First-principles data

PET-OMat-S (machine-learned potential) predicts that an ultrathin sheet of calcium cadmium chloride (CaCdCl$_4$) (-1.5% uniaxial strain in its plane, at right angles to a shortest lattice vector) (remark: without LO-TO splitting) has an ω$_{max}$(Γ) of 262 cm-1.
PBEsol predicts that GeHfN$_2$ [P4/mmm, tetragonal] (remark: doubtful: it includes the strain energy of another functional's geometry) has a formation enthalpy of -0.68 eV per atom.
HSE06 predicts that an ultrathin sheet of GeSb$_4$SnTe$_8$ (-1.6% uniaxial strain in its plane, at right angles to a shortest lattice vector) has a calculated minimum direct band gap of 0.531 eV.
SCAN gives tantalum molybdenum nitride (TaMoN$_2$) [Imm2, orthorhombic] a formation enthalpy of -0.87 eV per atom.
HSE06 gives titanium chromium molybdenum nitride (Ti$_4$CrMoN$_6$) [C2/m, monoclinic] a largest atomic spin magnetic moment of 2.273 μ_B.
optB86b-vdW gives bcc Ti a N(E) within ~0.2 eV of E$_F$ of 2.203 states/eV per atom and a mean Fermi speed of 3.064 10⁵ m/s.
PET-MAD-S 1.6 (machine-learned potential) predicts that ordered Sc$_{0.5}$In$_{0.5}$N [P3m1, trigonal] has a formation enthalpy of -1.08 eV per atom.
PBE gives Cs2LaTa2O8 [P4/mmm] (+1.6% uniaxial strain along [100]) (remark: doubtful: the average over energy may be far from the value at the Fermi level itself, and can even change the other way) a N(E) within ~0.4 eV of E$_F$ of 0.380 states/eV per atom.
PBE+U gives europium copper carbide (EuCuC$_4$) [I4/mmm, tetragonal] a largest atomic spin magnetic moment of 6.800 μ_B.
PBE+D3(BJ) predicts that rhombohedral AlBiO$_3$ has a mean atomic volume of 11.1 Å³ per atom.
In experiments on HgS (F-43m), the C11 is 81.3 GPa (cubic), the C12 is 62.2 GPa (cubic) and the C44 is 26.4 GPa (cubic). SevenNet-0+D3(BJ) (machine-learned potential) predicts that zinc-blende HgS has a G$_{Hill}$ of 7.29 GPa, a Young's modulus E in the Hill approximation of 20.91 GPa, an elastic stiffness c11 of 57.17 GPa, an elastic stiffness c12 of 50.89 GPa, an elastic stiffness c44 of 12.67 GPa and a Poisson's ratio (Voigt–Reuss–Hill average) of 0.434.
PBEsol predicts that Ag$_2$PS$_4$Y [C2/m, monoclinic] has a mass per unit volume of 5.237 g/cc, a mean nearest-neighbour (NN) spacing of 2.558 Å, a lattice parameter along the a axis of 12.01 Å, a b-axis length of 3.767 Å, a c-axis lattice parameter of 6.654 Å and a conventional-cell β of 102.2 degrees.
PBE gives CsCl-type RuTi a N(E) within ~0.2 eV of E$_F$ of 0.257 states/eV per atom and a mean Fermi speed of 7.303 10⁵ m/s.
PBEsol gives lanthanum magnesium indium carbide (La$_6$MgInC$_2$) [P4/mmm, tetragonal] a mean atomic volume of 27.9 Å³ per atom.
PET-OMat-S (machine-learned potential) gives Ag$_7$Cd intermetallic [Cmmm, orthorhombic] (-2% biaxial strain in the (010) plane) a mean atomic volume of 18.0 Å³ per atom.
PET-OMAD-S (machine-learned potential) gives WPtPd intermetallic [Imm2, orthorhombic] (-1.2% biaxial strain in the (001) plane) a total energy per atom referenced to zero strain of 7.540 meV atom⁻¹ and an average in-plane stress (tensile positive) of -6.806 GPa.
PBEsol predicts that gallium selenide (Ga$_2$Se$_3$) [P6$_1$22, hexagonal] (at 4.5 GPa) has a m$_e$* of 0.35 m_e.
LDA gives MgZn3O4 [Cm] (at 7.5 GPa) a mean atomic volume of 10.9 Å³ per atom.
GLLB-SC predicts that B$_2$N$_6$Sc$_3$Y [Cm, monoclinic] (-3% biaxial strain in the (100) plane) has a m$_e$* of 1.17 m_e.
PBE gives an ultrathin sheet of ordered SnSe$_{0.5}$Te$_{0.5}$ (+2% biaxial strain in its plane) an E$_{vac}$ − E$_{CBM}$ of 3.56 eV.
PBE+D3(BJ) predicts that SbVAs2F2 [P-6m2] has a mean atomic volume of 16.6 Å³ per atom.
In the lab, unstrained CdS (cubic, F-43m) shows a band gap of 2.48 eV. GLLB-SC predicts that cadmium sulfide (CdS) [P6$_3$mc, hexagonal] (+1% biaxial strain in the (10-10) plane, other dimensions held) has a calculated energy gap of 2.18 eV.
PBE predicts that Ti$_2$PtAu intermetallic [P4/mmm, tetragonal] has a N(E) within ~0.2 eV of E$_F$ of 1.236 states/eV per atom.
optB86b-vdW predicts that CoCuSn8 [C222] has a formation enthalpy of -0.06 eV per atom.
r²SCAN predicts that CuPVO4 [P21/c] has a calculated lowest unoccupied minus highest occupied band energy on the Brillouin-zone sampling grid (can exceed the band gap, 0 if smaller than 0.1 eV) of 1.92 eV.
PBE+D3(BJ) predicts that VMoS2Se2 [P3m1] (+1.5% biaxial strain in the (0001) plane, other dimensions held) has a spin polarisation in the vicinity of the Fermi level of -47.57 %, a largest atomic spin magnetic moment of 0.737 μ_B, a total energy per atom referenced to zero strain of 5.416 meV atom⁻¹ and an average in-plane stress (tensile positive) of 3.309 GPa.
PBE gives indium aluminum nitride (In$_2$AlN$_3$) [P3m1, trigonal] (+1% biaxial strain in the (0001) plane) a m$_e$* of 0.07 m_e.
GW (G0W0@PBE) gives Ga$_3$InSSe$_3$ [P3m1, trigonal] (at 4 GPa) a calculated energy gap of 1.29 eV.
PBE gives CdClHgP [Pmm2, orthorhombic] (+2.4% biaxial strain in the (010) plane) a lowest zone-center optical phonon frequency (negative if imaginary) of 50.14 cm-1.
PBE predicts that Sr2ZrTiO6 [P4mm] has a mass per unit volume of 5.032 g/cc, a mean nearest-neighbour (NN) spacing of 2.118 Å, a lattice parameter along the a axis of 4.047 Å, a c-axis lattice parameter of 8.268 Å and a mean Sr-site bond distance (CN = 4) of 2.672 Å.
MACE-MPA-0 (machine-learned potential) gives barium iron vanadium oxide (Ba$_2$FeVO$_6$) [Pmm2, orthorhombic] (-2.4% uniaxial strain along [100], other dimensions held) a total energy per atom referenced to zero strain of 5.807 meV atom⁻¹ and a longitudinal stress in uniaxial tension (+) or compression (−) of -5.926 GPa.
PBEsol predicts that scandium oxide (Sc$_2$O$_3$) [R$\bar{3}$, rhombohedral] (at 4 GPa) has a H − H(R$\bar{3}$c) of 66.16 meV atom⁻¹.